Simulation summary

Calculations on Mo3In (P4/mmm) with optB88-vdW yield a volume of 17.2 Å³ per atom.
Calculations on CsMg4As3 (P4/mmm) with rSCAN yield a formation energy of -0.82 eV per atom.
Calculations on MgIn2SnO6 (P-3m1) with PET-OMat-S+D3(BJ) (machine-learned potential) yield an elastic constant C44 of 27.29 GPa and a Poisson's ratio (Hill average) of 0.352.
With OFR2, we obtain for TiRuNi2 (P4/mmm) a formation energy of -0.38 eV per atom.